Calculated properties

PBEsol+D3 predicts that Sb substituting for Te (SbTe) in a sheet of Li2TeI6 (1 in 7) has an ionization energy of 6.1 eV. TASK gives a film with its surfaces parallel to the (10-10) planes of Cs2CaCdI6 (about 7 Å thick) an ionization energy of 5.8 eV. PBEsol predicts that a tetragonal CaSnS2(001) slab (P4/nmm) (11.4 Å film) has an ionization energy of 4.1 eV. PBEsol gives the (010) surface of BiIn2GaS6 (P21/m) (7.6 Å film) an ionization energy of 6.3 eV. HISS predicts that the (001) surface of Tl2RuCl2Br4 (C2/m) (11.7 Å film) has an ionization energy of 7.1 eV. GAM gives an orthorhombic Hg2Zn3S5(100) slab (Imm2) (7.8 Å film) an ionization energy of 6.0 eV. PBEsol gives a monoclinic MgHgZnTe3(010) slab (Cm) (4.5 Å film) an ionization energy of 5.4 eV. HLE17 predicts that a triclinic BaI4(010) slab (P-1) (15.7 Å film) has an ionization energy of 7.1 eV. WC gives a monoclinic Cs2Al2P2S(010) slab (C2/m) (7.9 Å film) an ionization energy of 3.9 eV. PBEsol predicts that a tetragonal Cs2MoOF5(100) slab (I4mm) (6.4 Å film) has an ionization energy of 4.2 eV. MGGAC gives a trigonal InGaAlAs3(11-20) slab (P3m1) (10.3 Å film) an ionization energy of 5.7 eV. r²SCAN+D4 gives an orthorhombic GaAlNAs(100) slab (Pmn21) (8.7 Å film) an ionization energy of 5.3 eV. PBEsol gives a wolframite nickel tungstate(110) slab (3.5 Å film) (remark: not the ground state) an ionization energy of 6.6 eV. LDA gives an orthorhombic TlCuZrSe3(110) slab (Cmcm) (7.4 Å film) an ionization energy of 5.4 eV. SG4 gives a tetragonal SrBe2N2(101) slab (I4/mcm) (8.9 Å film) an ionization energy of 3.7 eV. HSE06 predicts that an orthorhombic ScNbPt2Sn2(100) slab (Pmn21) (8.8 Å film) has an ionization energy of 4.3 eV.